Calculated properties

Task: estimate the DD-RSH-CAM result for a tin-for-phosphorus substitution (SnP) in ordered In₀.₂₅Al₀.₇₅P (No. 215) (chemically ordered alloy).
Answer: distance between Sn and its nearest neighbor Al in the -1 charge state 2.55 Å and off-center distance of the Sn dopant, charge state -1 0.05 Å